Calculated properties

r2SCAN+D4+SOC predicts that CuGa2Te4 in No. 121 (remark: doubtful: it includes the strain energy of another functional's geometry) has a heat of formation of -0.29 eV per atom. vdW-DF3-opt1 predicts that a two-dimensional (2D) nanosheet of WSnS4 in No. 59 (1L) (remark: doubtful: it includes the strain energy of another functional's geometry) has a heat of formation of -0.38 eV per atom. DFT-PBEsol predicts that Cu4In4TeSe3S4 in No. 1 has a heat of formation of -0.39 eV per atom. SevenNet-l3i5 (machine-learned potential) predicts that Ba2LaRuS3O3 in No. 42 has a heat of formation of -1.78 eV per atom. r2SCAN+rVV10 predicts that K3ScH5F in No. 1 has a heat of formation of -0.92 eV per atom. DFT-PBEsol predicts that Ba3SrSe3Te in Pmmm has a heat of formation of -1.96 eV per atom. PET-OMat-S (machine-learned potential) gives Ni8Cu in I4/mmm a heat of formation of 0.02 eV per atom. MS1 predicts that Zr4ZnCdO in No. 2 (remark: doubtful: it includes the strain energy of another functional's geometry) has a heat of formation of -0.91 eV per atom. DFT-r2SCAN predicts that ZnCdGe2As4 in No. 1 has a heat of formation of -0.18 eV per atom. DFT-PBEsol gives CsRb3Pb4Br12 in No. 229 a heat of formation of -1.36 eV per atom. SOGGA predicts that Ba2UMnS4O2 in No. 139 has a heat of formation of -1.97 eV per atom. r2SCAN+SOC predicts that Y3GeTe2 in No. 164 (remark: doubtful: it includes the strain energy of another functional's geometry) has a heat of formation of -1.48 eV per atom. DFT-PBEsol gives Ti2V2CN3 in No. 166 a heat of formation of -1.31 eV per atom. SOGGA11 gives BaSb2P in No. 12 (remark: doubtful: it relaxed to a cell whose proportions differ from the given one's by over 8%) a heat of formation of -0.50 eV per atom. DFT-r2SCAN predicts that CaB2C2 in No. 140 has a heat of formation of -0.48 eV per atom. DFT-r2SCAN gives Y6CoCu5 in No. 71 a heat of formation of -0.19 eV per atom. DFT-HSE06 gives V4AuCuC2 in No. 187 (remark: doubtful: it includes the strain energy of another functional's geometry) a heat of formation of -0.37 eV per atom. RPA@r2SCAN gives Cs2PdH4 in I4/mmm a heat of formation of -0.31 eV per atom. DFT-r2SCAN predicts that VCu7Ru in No. 44 has a heat of formation of 0.09 eV per atom. DFT-r2SCAN predicts that Be6CdHgS8 in F-43m has a heat of formation of -0.94 eV per atom. MACE-MPA-0 (machine-learned potential) gives Ga2Al8P4SbAs5 in No. 5 a heat of formation of -0.46 eV per atom. DFT-PBEsol gives Zr2RhCo in Cmcm a heat of formation of -0.54 eV per atom. BLYP predicts that Ag4Al in No. 87 (remark: doubtful: it includes the strain energy of another functional's geometry) has a heat of formation of 0.02 eV per atom. BEEF-vdW gives Mg4Hf2Zr2Cu3AgIn4 in No. 35 (remark: doubtful: it includes the strain energy of another functional's geometry) a heat of formation of -0.03 eV per atom.